Calculated properties

Q: What does vdW-DF2 give for ZrSnS4 (P-4m2) (-3% uniaxial strain along [001])?
A: The computed bandgap energy is 0.9 eV.

Task: estimate the BEEF-vdW result for EuGe2P2 (R-3m).
Answer: mean density of states in a window of roughly ±0.2 eV centred on EF 0.435 states/eV per atom, spin polarization near EF 92.96 % and highest spin magnetic moment among all atomic sites 6.610 μB

Task: estimate the MN15-L result for Ga2AgPSe2 (I-4m2) (-0.5% biaxial strain in the (001) plane).
Answer: computed Eg (direct) 1.151 eV

Q: What does r2SCAN give for BiCdAsO5 (P-1) (+3% biaxial strain in the (001) plane, other dimensions held)?
A: The electron band mass is 1.12 m_0.

Q: What does PBEsol give for TiZrSnBaO6 (P4mm) (-1.5% biaxial strain in the (001) plane)?
A: The computed Eg (direct) is 2.103 eV.

Task: estimate the LDA result for Bi2Hg3S2Cl8 (C2/m).
Answer: electron band mass 1.42 m_0

Task: estimate the GAM result for Mn2CoIn (F-43m) (+3.6% biaxial strain in the (001) plane).
Answer: mean density of states in a window of roughly ±0.2 eV centred on EF 1.135 states/eV per atom, Fermi-surface average of vF 2.602 10⁵ m/s, spin polarization near EF -48.79 % and highest spin magnetic moment among all atomic sites 4.080 μB

Task: estimate the r2SCAN result for FeCo3Pd (P-1) (P-1 order with 62% unlike pairs) (remark: doubtful: it includes the strain energy of another functional's geometry).
Answer: ΔE vs. Cm order -22.67 meV/atom